DFT (r2SCAN) run on hexagonal LaYNi4Ga2 (space group P-6m2), Cu substituting for Ni (CuNi) (next to 3 Ga, 1 La, 3 Ni and 3 Y), 1-in-16 replacement finished: substitution energy = 0.2 eV
DFT (r2SCAN) run on orthorhombic Nb3Ag2 (space group Fmmm) finished: V/N = 18 Å³ per atom
PET-OMat-S (machine-learned potential) run on orthorhombic ordered Zr0.5Ti0.5MoGe (space group Pmn21) finished: enthalpy of formation = -0.5 eV atom⁻¹
PET-MAD-S 1.6 (machine-learned potential) run on tetragonal Mg3Y2(110) surface (space group P4/mmm), 5.3-Å-thick slab finished: specific surface energy = 0.9 J/m2
r2SCAN+rVV10 run on monoclinic Fe3Pt4Ni2(100) surface (space group C2/m), 11.8-Å-thick slab (remark: doubtful: it includes the strain energy of another functional's geometry) finished: specific surface energy = 2.5 J/m2
hybrid DFT (HSE06) run on Ba2AuCuAs2 (space group P-6m2), (11-20) surface, 4.4 Å film finished: computed direct band gap = 1.417 eV
DFT (r2SCAN) run on tetragonal LaIrGa3(100) surface (space group I4mm), 8.6-Å-thick slab finished: WF = 3.9 eV
DFT (PBEsol) run on monoclinic LaPt3B (space group Pm), neutral Pt vacancy (VPt) (12-fold site), cell size N_atoms = 30 finished: average DOS within approximately ±0.4 eV of the Fermi level = 0.248 states/eV per atom